First-principles data

the reaction Mo(C6H6)2* → Mo(C6H6)* + C6H6* on Mo(110) precovered with 11.4 H per nm², 1.75 nm² cell by RPBE//rev-vdW-DF2 (remark: DFT didn't follow the whole path; the reactant is unbound in this method, so this means little) => activation barrier from the adsorbed reactant 1.24 eV
decomposition of *CHC to *CH and *C on O-modified Ru(0001) (O adatom coverage 3.9 nm⁻²), lateral cell area: 1.02 nm² by RPBE//rev-vdW-DF2 => activation barrier from the adsorbed reactant 1.23 eV, reverse activation barrier from the separately adsorbed products 0.93 eV, energy of the transition state less that on the clean surface, both relative to the gas 0.85 eV